Calculated properties

Q: What does HSE06 on r2SCAN geometries give for an O atom (bonded to 2 In and 1 Zn; 3.91 Å from the defect) at interstitial H (charge +1; as a hydroxyl; nearest metals In at 2.5 Å, In at 2.6 Å, Ga at 2.9 Å, In at 3.2 Å and In at 3.5 Å) in amorphous InGaZnO4 of low density (5.53 g/cm³) (remark: such values missed their lab check; a learned potential made the glass; the sign means little, as η is near 1)?
A: The quadrupole coupling C_Q of ¹⁷O is 3.14 MHz.

Task: estimate the HSE06 ΔSCF on r2SCAN geometries result for an O atom (of a hydroxyl; neighbours In at 2.11 Å (which has 5 O), In at 2.46 Å (6 O), In at 2.51 Å (5 O); H at 0.977 Å; 0.98 Å from the defect) at interstitial H (charge -1; as a hydroxyl; nearest metals In at 2.6 Å, Ga at 2.8 Å, In at 2.9 Å, Ga at 3.0 Å and In at 3.1 Å) in In-Ga-Zn oxide (amorphous, 2:3:1 metal atomic ratio) (remark: a learned potential made the glass; metals trap two of the electrons, and in HSE06 such forms are almost never as stable as charge +1; includes a lasting rearrangement of the glass; without the cell's charged background, about 0.2 eV higher per unit of positive charge).
Answer: core-level O 1s binding-energy shift (relative to its element's mean in the defect-free film) 1.21 eV

Q: What does PBEsol ΔSCF on r2SCAN geometries give for Li_Zn-V_Se in sphalerite zinc monoselenide (charge +1, atom: Se with 3 Zn at 2.41 to 2.43 Å and 1 Li at 2.42 Å, 2.4 Å from the defect) (remark: such values missed their lab check, which had only other elements)?
A: The core-level Se 3d binding-energy shift (relative to the perfect crystal) is -0.08 eV.

Task: estimate the hybrid DFT (HSE06) result for B≡Ge3 in place of •Ge≡Ge3 near the (001) Ge/GeO2 interface (Ge side of interface 1, d = 0.8 Å) (remark: one site in one model; shallow levels aren't counted).
Answer: stable charge with the Fermi level at the VBM of Ge 0.00 e and stable charge with the Fermi level at the CBM of Ge -1 e

Task: estimate the r2SCAN + T-matrix and Boltzmann transport result for interstitial N in zinc-blende BP (F-43m) (charge -1, no free-carrier scattering, 1e20 defects/cm³) (remark: this method missed its lab check on dopants that give free carriers; may not be converged in the phonon mesh; rough, as an atom is too loosely held to be harmonic).
Answer: lattice thermal conductivity at 300 K (free paths limited by boundaries to 20 nm) 28.3 W/(m K), lattice thermal conductivity at 300 K (free paths limited by boundaries to 100 nm) 68.1 W/(m K) and lattice thermal conductivity at 300 K (free paths limited by boundaries to 1000 nm) 140 W/(m K)

Q: What does r2SCAN+rVV10 give for antipolar orthorhombic (Pbca) ZrO2 co-doped with 6.25 cat.% Sr and 6.25 cat.% Mo (fully relaxed, single Zr28Sr2Mo2O64 SQS)?
A: The volume per cation site is 34.06 Å³.

Q: What does r2SCAN+rVV10 give for isolated Ag_ad on Al(111) (biaxial tension, ε = 1.5%) (remark: not checked against measurements)?
A: The hopping diffusion barrier in the easiest direction is 0.079 eV and the barrier for exchange with a surface atom is 0.679 eV.

Task: estimate the rev-vdW-DF2 result for the band of the Si-O stretch of OH bonded to La and Si (mixed with the Si-O stretch of OH bonded to Si; the lower in wavenumber of 2 such; one mode per cell) at the reacting site after the step La-O-H* + HfCl4 → La-O-HfCl3* + HCl (earlier: LaCp3 binds at O-H and loses Cp as CpH, then H2O replaces the grafted group's Cp with OH, releasing CpH (twice)) on hydroxylated α-cristobalite SiO2(101) (single silanols, 4.9 OH/nm²) (supercell cross-section 1.6 nm²) (remark: the product may have lower forms).
Answer: mean length of the stretching bonds 1.658 Å